Calculated properties

With ωB97M-V//ωB97X-D3(BJ), we obtain for gas-phase CO⁺ formation via e⁻ + MoCl2(CO) → MoCl2 + CO⁺ + 2e⁻ (remark: not checked against measurements; a ground state's spin is unsure) a thermochemical threshold E_th(0 K) of 15.19 eV.
With ωB97M-V//r2SCAN+rVV10, we obtain for the reaction O-H* + AlMe2Cl → O-AlMeCl* + CH4 (first ligand exchange) on hydroxylated hexagonal La2O3(0001) with a surface OH concentration of 10.0 × 10¹⁴ cm⁻² (slab model with a 1.20 nm² lateral cell) (remark: r2SCAN+rVV10 missed its lab check on barriers; a higher saddle may lie on the way; a lower path may exist) an activation barrier relative to the adsorbed state of 1.03 eV, an E_TS relative to separated reactants of -1.76 eV and an E_b,rev referenced to the adsorbed products of 2.12 eV.
Calculations on the gas-phase reaction SeH → Se + H with a collision-limit estimate on CCSD(T)//PBE0-D3(BJ) (remark: not checked against measurements) yield a log10 of the upper limit to the high-pressure-limit rate constant (s⁻¹) at 200 °C of -19.2, a log10 of the upper limit to the high-pressure-limit rate constant (s⁻¹) at 300 °C of -13.2 and a log10 of the upper limit to the high-pressure-limit rate constant (s⁻¹) at 400 °C of -8.9.
Calculations on TiCl4 on fluorinated r-GeO2(110) with terminal and bridging F densities of 5.6 and 5.6 nm⁻² (adsorbed without dissociation, 0.93/nm²) with r2SCAN+rVV10 (remark: not checked against measurements; depends on the slab's thickness) yield an E_ads (negative for stable adsorption) of -0.40 eV.